r²SCAN+rVV10 gives a perovskite-type SrTiO3/BaZrO3 superlattice with (110) interfaces (1 and 1 cation planes in turn, stress-free, space group Fmm2) (remark: not checked against measurements) a normalized projection of the VBM onto O atoms of 0.99, a Ti weight at the conduction band minimum (CBM) of 0.73 and a Zr weight at the conduction band minimum (CBM) of 0.20. rev-vdW-DF2//r²SCAN+rVV10 gives acetylacetone (enol) adsorbed on a-SiO2 (4.1 OH/nm²) (1.45 nm² of surface per supercell) (remark: not checked against measurements; one patch of a glass that a learned potential made; the slab has a lower form) a molecular adsorption energy (negative if bound) of -1.07 eV. r²SCAN predicts that the complex formed by a F-on-O substitution and interstitial H in monoclinic HfO2 (net charge -2, at the O lattice position having 4 Hf atoms 2.14 to 2.25 Å away) (remark: such values missed their lab check) has an initial-state O 1s BE shift vs. pristine bulk (one atom, 2.3 Å from defect center) of -0.70 eV, an initial-state O 1s BE shift vs. pristine bulk (one atom, 2.7 Å from defect center) of -0.29 eV, an initial-state O 1s BE shift vs. the perfect crystal (avg. of 2 atoms, 2.8 Å from defect center) of -0.53 eV, an initial-state O 1s BE shift vs. pristine bulk (one atom, 2.9 Å from defect center) of -0.40 eV, an initial-state O 1s BE shift vs. pristine bulk (one atom, 3.2 Å from defect center) of -0.47 eV and an initial-state O 1s core-level binding energy shift relative to the pristine crystal, averaged over 2 atoms at 3.3 Å from the defect center (lower value of 2 inequivalent site types at that distance) of -0.51 eV. r²SCAN predicts that a Zn atom (bonded to 4 O; to 5 O without the defect; 3.92 Å from the defect) at an O vacancy (charge 0; the missing O was bonded to 2 In, 1 Ga and 1 Zn; nearest metals In at 1.9 Å, Zn at 2.0 Å, Ga at 2.0 Å, In at 2.1 Å and Zn at 3.3 Å) in am-InGaZnO4 (remark: not checked against measurements; a learned potential made the glass; with the core hole its sign may differ) has an initial-state chemical shift of the Zn 1s binding energy from its mean in the defect-free film of 0.21 eV and a Zn 1s binding energy shift in the initial-state approximation, relative to the same atom without the defect of 0.44 eV. r²SCAN gives interstitial Ni in MgO [Fm-3m] (zero net charge) (remark: rough, as an atom is too loosely held to be harmonic) a k_stretch(Ni–O) for the 2 nearest O atoms of 17.0 eV/Å² and a k_stretch(Ni–Mg) for the 2 nearest Mg atoms of 13.8 eV/Å². r²SCAN with semicore states gives an O atom (bonded to 1 In and 3 Zn at 1.98 to 2.15 Å) in a-In-Zn-O (cation ratio In:Zn = 1:2) (melt-quench model no. 2, without defects) (remark: such values missed their lab check; a learned potential made the glass) a ¹⁷O NMR quadrupolar coupling parameter C_Q of 3.09 MHz. RPBE//rev-vdW-DF2 gives CH3NH adsorbed on Si-terminated Mo3Si(110) (remark: the same calculation in rev-vdW-DF2 missed its lab check) an E_f [CH4(g)/NH3(g)/H2(g) reference] of 0.75 eV. ωB97M-V/SMD//B3LYP-D4 predicts that the third transition state in the aqueous cleavage of the Si-Si bond of SiH2-Si on an edge of a ten-atom cage cut from silicon and capped with H, as on a (100) face (a cluster model of silicon) by HF2⁻ (3 further explicit waters, etchant at 1 mol/L, associative path; at this point: H transfer) has a Wiberg bond index of the Si–Si bond to the leaving group of 0.04, an intrinsic atomic orbital (IAO) charge on the Si center of 0.88 e and a leaving-silicon IAO charge of -0.12 e.